| crystal | symmetry | case | functional | calculated bandgap [eV] |
|---|---|---|---|---|
| orthorhombic BiInTe | Pnma | - | r2SCAN+rVV10 | 0.7 |
| perovskite calcium zirconium sulfide | - | - | HSE | 2.0 |
| orthorhombic Sc3AsSe2 | Immm | - | HSE06 with spin-orbit coupling | 0.0 |
| hexagonal BiTa7O19 | P-6c2 | start: r²SCAN | GW (G₀W₀@r2SCAN) | 4.8 |
| MgZn2S3 | Cmc21 | - | G0W0 with spin-orbit coupling | 4.3 |
| tetragonal K2In7Bi | P4mm | - | HSE06 with spin-orbit coupling | 0.0 |
| monoclinic Li5NbO5 | C2/m | - | r²SCAN | 3.6 |
| rhombohedral Mg16InSn15O48 | R3 | - | r2SCANh | 0.0 |